First-principles data

Task: estimate the transition-state theory on HSE06-D3(BJ)//r²SCAN+rVV10 result for the reaction HfCl4 → HfCl3* + Cl* at a full inhibitor layer of butyltrihydroxysilane (bound by Si(nBu)(OH)3 + OH* → SiC4H11O3* + H2O; 4.2 per nm²) on OH-terminated amorphous HfO2 (6.7 OH nm⁻²) (1.19 nm² surface unit cell, gas-phase pressure of 10 Pa) (remark: not checked against measurements; a lower path may exist; from a constrained structure, not a true saddle; one patch of a glass that a learned potential made; the product can fall back, so it assumes a further step that takes 1 s; the reference layer relaxed to a lower form; the top is only an upper limit; the top may be a constrained point on the way into the layer; with estimated vibrations).
Answer: log10 of the net rate per site in s⁻¹, ignoring competing reactions (150 °C) -12.7, log10 of the net rate per site in s⁻¹, ignoring competing reactions (250 °C) -12.9 and log10 of the net rate per site in s⁻¹, ignoring competing reactions (350 °C) -13.0

Task: estimate the optB88-vdW//r²SCAN+rVV10 result for the reaction O-H* + MoCl5 → O-MoCl4* + HCl at a full inhibitor layer of (dimethylamino)dimethyl(octyl)silane (bound by SiMe2(nOct)(NMe2) + H* → SiC10H23* + C2H7N; 2.8 per nm²) on amorphous SiO2 with 4.1 OH per nm² (1.45 nm² cell) (remark: not checked against measurements; a higher saddle may lie on the way; an unconfirmed saddle; one patch of a glass that a learned potential made; the slab has a lower form).
Answer: transition-state energy (relative to the separated reactants) 2.46 eV, activation barrier (from the adsorbed state) 3.60 eV and shift of the transition-state energy by the inhibitor (inhibited less uninhibited surface, each at its best site) 3.08 eV

Task: estimate the r²SCAN+rVV10 result for tricarbonyl(trimethylenemethane)ruthenium adsorbed on a full inhibitor layer of (dimethylamino)dimethyl(octyl)silane (bound by SiMe2(nOct)(NMe2) → SiC12H28N* + ½ H2; 1.1 per nm²) on clean TiN(100) (1.78 nm² surface unit cell) (remark: not checked against measurements).
Answer: molecular adsorption energy (negative if bound) -0.58 eV

Q: What does rev-vdW-DF2//r²SCAN+rVV10 give for WF6 adsorbed on a full inhibitor layer of acetic acid (bound by AcOH → C2H3O2* + ½ H2; 7.4 per nm²) on bare (110) face of tungsten (1.48 nm² surface unit cell) (remark: not checked against measurements; the adsorbed precursor is ionized, so this holds only at about one per cell)?
A: The molecular adsorption energy (negative if bound) is -0.88 eV.

Q: What does rev-vdW-DF2//r²SCAN+rVV10 give for the reaction Hf(NMe2)4 → C8H23HfN4* + H* (by C-H scission, on the surface's metal atoms; Hf(NMe2)4 = tetrakis(dimethylamido)hafnium) at a full inhibitor layer of aniline (bound by aniline → C6H6N* + ½ H2; 4.0 per nm²) on Ru(0001), with a quarter layer of O in hcp hollows (2×2) (1.76 nm² cell) (remark: not checked against measurements)?
A: The transition-state energy (relative to the separated reactants) is 1.08 eV, the activation barrier (from the adsorbed state) is 1.69 eV and the shift of the transition-state energy by the inhibitor (inhibited less uninhibited surface, each at its best site) is 3.00 eV.